Crystal  Space group  Case  Method  Result
MgLaPt4Al2  #166  -  r2SCAN+SOC  electronic density of states near the Fermi level (within about 0.4 eV) 0.360 states/eV per atom
Ba5Ag  #123  Pt on the Ag site, 1 out of 4  PBEsol  electronic density of states near the Fermi level (within about 0.4 eV) 1.345 states/eV per atom
PdAgF4  #15  S on the F site (2-fold site), 1 out of 16  HSE12s+SOC  electronic density of states near the Fermi level (within about 0.4 eV) 0.229 states/eV per atom
Ba2GeTe5  #8  neutral Ba vacancy defect, 32-atom simulation cell  HSE06  electronic density of states near the Fermi level (within about 0.4 eV) 0.271 states/eV per atom
Ta3W2Ru  #123  Fe on the W site, 1 out of 8  HSE06  electronic density of states near the Fermi level (within about 0.4 eV) 0.430 states/eV per atom; spin polarization near the Fermi level 6.44 %; total spin moment per cell 2.293 μ_B; highest spin moment of any atom 2.902 μ_B
Ti3WSi8  C222  -  LDA  electronic density of states near the Fermi level (within about 0.4 eV) 0.346 states/eV per atom
Hf2Zr2C3  #2  neutral C vacancy defect (next to 4 Hf and 2 Zr), 28-atom simulation cell  LDA  electronic density of states near the Fermi level (within about 0.4 eV) 0.385 states/eV per atom
TiCo2Al2  I4/mmm  neutral H interstitial, 25-atom cell  LDA (VWN)  electronic density of states near the Fermi level (within about 0.4 eV) 0.974 states/eV per atom; spin polarization near the Fermi level -32.53 %; highest spin moment of any atom 1.302 μ_B
Ta3B2  #127  -  r2SCAN-L  electronic density of states near the Fermi level (within about 0.4 eV) 0.279 states/eV per atom
Y3Sb2Se  #164  -  PBEsol  electronic density of states near the Fermi level (within about 0.4 eV) 0.305 states/eV per atom
YbAgGe  #189  -  TM  electronic density of states near the Fermi level (within about 0.4 eV) 0.560 states/eV per atom
LaPd4Ag2  #139  neutral Ag-on-Pd antisite, 28-atom simulation cell  HSE06  electronic density of states near the Fermi level (within about 0.4 eV) 0.297 states/eV per atom
CuBiO3  Pnma  -  PBEsol  electronic density of states near the Fermi level (within about 0.4 eV) 0.446 states/eV per atom; G_VRH 36.92 GPa; E_VRH 97.01 GPa; νH 0.314; aggregate compressional wave velocity VP 3.951 km s⁻¹; transverse sound velocity vt of the polycrystalline aggregate 2.059 km s⁻¹
LaScPd6  #123  neutral Pd vacancy defect (next to 8 Pd and 4 Sc), 32-atom simulation cell  optB86b-vdW  electronic density of states near the Fermi level (within about 0.4 eV) 0.423 states/eV per atom
Zr3TiN4  I4/mmm  -  HSE06  electronic density of states near the Fermi level (within about 0.4 eV) 0.337 states/eV per atom
Sr2Ir3PtGa4  #115  neutral Pt-on-Ga antisite (site 1 of 3), 30-atom simulation cell  r2SCAN  electronic density of states near the Fermi level (within about 0.4 eV) 0.380 states/eV per atom